First-principles data

According to r2SCAN + SOC, tetragonal YCu4Al8 intermetallic [I4/mmm] (r2SCAN-relaxed structure) has a mean Fermi velocity of 7.12 ×10⁵ m/s.
According to LAK, tetragonal platinum tin phosphide (Pt5SnP) [P4/mmm] (r2SCAN-relaxed structure) (remark: the lattice has imaginary phonons at 295 K in one or more functionals) has a mean Fermi velocity of 6.26 ×10⁵ m/s.
According to LAK, orthorhombic lanthanum rhodium silicide (LaRh3Si2) [Imma] (relaxed using the r2SCAN functional, c the shortest axis and b the longest) has a mean Fermi velocity of 5.70 ×10⁵ m/s.
According to HSE06, trigonal cobalt telluride (CoTe2) [P-3m1] (r2SCAN-relaxed structure) (remark: without dispersion, so weakly bound layers or chains may lie too far apart) has a mean Fermi velocity of 8.62 ×10⁵ m/s.